Simulation summary

Formula  Symmetry  Case  Method  Remark  Result
SrMnSO6  P312  -  SCAN+rVV10  -  electron effective mass 1.30 m0
Zn2SbFe3O8  R-3m  -  PBEsol  -  ΔHf -1.29 eV/atom
Ba3SrGe2O8  Amm2  +3% shear strain between [100] and [010]  HSE06  -  nearest-neighbor distance averaged over all atoms 2.126 Å; shortest bond length from O to its first coordination sphere 1.856 Å; longest O bond length in the first coordination shell 2.007 Å
Zr4SnC2Se  P-6m2  -1.5% biaxial strain in the (0001) plane  SevenNet-l3i5 (machine-learned potential)  -  elastic strain energy 5.704 meV/atom; avg. in-plane stress (+ = tension) -3.599 GPa
Ga4Al3SbAs6  R3m  -  LDA  doubtful: it includes the strain energy of another functional's geometry  ΔHf -0.33 eV/atom
InAl3P3Sb  Pmm2  -1% uniaxial strain along [001]  HSE06@PBE  -  theoretical bandgap energy 1.58 eV
NiCr2TiO6  R3  -  PET-OMat-S (machine-learned potential)  -  lowest zone-center optical phonon frequency (negative if imaginary) 193.5 1/cm
Zr2PtNiGe2  R3m  -  mTASK  -  theoretical bandgap energy 1.12 eV